Computed values

[r2SCAN meta-GGA] α-cristobalite GeO2: directionally averaged hole effective mass (harmonic mean) = 2.639 m_e
[HSE06 hybrid DFT] CuHfSi2 in P4/nmm, no. 129: electronic DOS in a window of about ±0.2 eV centered on the Fermi energy = 0.294 states/eV per atom
[LAK] Ge3O8Si in P2_12_12, no. 18 (remark: doubtful: it includes the strain energy of another functional's geometry): SiO2–GeO2 mixing energy (P212121 endmembers as reference) = 11.90 meV atom⁻¹
[MACE-MPA-0 (machine-learned potential)] LaNiRhSi2 in P4/nmm, no. 129: enthalpy of formation = -0.96 eV atom⁻¹
[r2SCAN meta-GGA] Al4Co5NiTa2 in I4/mmm, no. 139: V/N = 12.2 Å3/atom
[vdW-DF-cx] AuCoIn in P3m1, no. 156 (remark: doubtful: it includes the strain energy of another functional's geometry): enthalpy of formation = 0.16 eV atom⁻¹
[DFT (PBEsol)] AsCd2Fr4Sb3Zn2 in Imm2, no. 44: computed VBM–CBM gap = 0.00 eV
[HISS] In2MoO8Te in Cmmm, no. 65: conduction-band effective mass = 0.92 m_e
[PET-MAD-S 1.6 (machine-learned potential)] Ta4Mo2C5 in C2: V/N = 11.8 Å3/atom
[DFT-LDA] Co3CuNi2S8 in R3m, no. 160, neutral copper antisite on the cobalt site, relative to the pure elements, supercell of 28 atoms (remark: doubtful: it includes the strain energy of another functional's geometry): ΔEf = 1.44 eV
[DFT-LDA] AlGe3Pt4Sr2 in P-4m2, no. 115: electronic DOS in a window of about ±0.4 eV centered on the Fermi energy = 0.537 states/eV per atom
[r2SCAN meta-GGA] MnCu3Fe2Ge6 in C2/m: electronic DOS in a window of about ±0.4 eV centered on the Fermi energy = 0.467 states/eV per atom, spin polarization ratio near the Fermi energy = 5.37 %, maximum site-projected spin moment = 2.894 Bohr magnetons, Mn2FeGe3–Cu2FeGe3 mixing energy (Cmmm endmembers as reference) = 3.669 meV atom⁻¹
[DFT (PBEsol)] MnPt6Y in P4/mmm, no. 123, neutral platinum-site vacancy (next to 2 Mn, 8 Pt and 2 Y), relative to the pure elements, supercell of 32 atoms: ΔEf = 1.82 eV
[r2SCAN meta-GGA] MgZrNi2 in Fm-3m, (110) surface, 6.6 Å film: average nearest-neighbor distance ⟨dNN⟩ = 2.589 Å, height difference between the highest and lowest nuclei in the film = 4.704 Å, minimum distance between any two atoms = 2.526 Å
[HISS] Al5TaTi4 (110) in P4/mmm, no. 123, 5.9 Å slab: electronic DOS in a window of about ±0.2 eV centered on the Fermi energy = 0.508 states/eV per atom
[r2SCAN meta-GGA] CsKPSbZn2 in C2/m, no. 12: avg. distance from Sb to its 3 NNs = 2.609 Å, avg. distance from P to its 3 NNs = 2.375 Å